First-principles data

the reaction MoOF3* → MoF3* + O* on Mo(110) | rev-vdW-DF2 (remark: the saddle has no imaginary mode on a rigid slab; an earlier saddle may be higher) | d(Mo–O) at the transition state for the bond being cleaved 2.86 angstrom | total net Bader charge of the adsorbed species in the TS geometry -1.72 e | zero-point energy contribution to the forward activation barrier -0.02 eV